Simulation summary

Within MACE-MPA-0 (machine-learned potential), tetragonal Sr2HfRuO6 (I4/m, #87) (remark: doubtful: the cell and its end members may not have kept one structure) is found to have a ΔE_mix vs. I4/mcm SrRuO3 and I4/mcm SrHfO3 of 1.627 meV per atom.